| formula | space group | case | theory | remark | result | experiment |
|---|---|---|---|---|---|---|
| Ag₂Cl₄Mg | Fd3̄m, #227 | (111) face | r2SCAN+rVV10 | may be polar | specific surface energy 0.62 J m⁻² | - |
| Ir2Ga2Sn | Pbcn | (201) surface | DFT-r2SCAN | - | vacuum work function 4.72 eV | - |
| PtSn2Se2 | Pca21 | - | r2SCAN+rVV10 | - | sliding energy barrier 3.76 meV Å⁻²; interlayer sliding barrier (at the harder gap if there are two) 3.76 meV Å⁻² | - |
| RhPdAuIn2 | Amm2 | (001) surface | DFT-r2SCAN | on the RhIn side of (001), next to Rh | Ea(H₂* dissociation, r2SCAN) 0.02 eV; energy of the H₂ dissociation transition state with the r2SCAN functional -0.27 eV; E_ads(dissociated H₂, adjacent fragments, r2SCAN) -0.33 eV | - |
| CLaO₇Re | Iba2, #45 | - | r2SCAN+rVV10 | - | bulk modulus B 44 GPa | - |
| Be₄Se₅Zn | Cmc2₁, #36 | (010) face | r2SCAN+rVV10 | - | specific surface energy 0.61 J m⁻² | - |
| GaMgRh₂ | Fm3̄m, #225 | neutral Ga-site vacancy (VGa) | DFT-r2SCAN | - | total magnetic moment difference (cell with one vacancy minus perfect cell) 0.00 μB | - |
| Sr3Ca9N8 | R-3 | - | r2SCAN+U | - | formation energy from the elements -0.87 eV/atom | - |
| Al₃MoZr₂ | P4/mmm, #123 | - | DFT-r2SCAN | - | density ρ 5.58 g/cm3; signed distance to the hull of all other phases (positive above) 204 meV/atom; cohesion energy 4.93 eV/atom; N(EF) 0.70 per eV per atom | - |
| gamma-tungsten(VI) oxide | - | - | DFT-HSE06 | - | calculated smallest direct gap 2.93 eV; calculated band gap with SOC 2.85 eV | smallest direct gap 3.5 eV (direct optical gap, photoelectrochemical), band gap 2.7 eV (indirect) |
| ordered In₀.₅Al₀.₅As | Pna2₁, #33 | - | DFT-r2SCAN | - | bulk modulus B 66 GPa | - |
| Hf₆KN₈ | P3̄m1, #164 | - | r2SCAN+rVV10 | - | formation energy from the elements -1.78 eV/atom | - |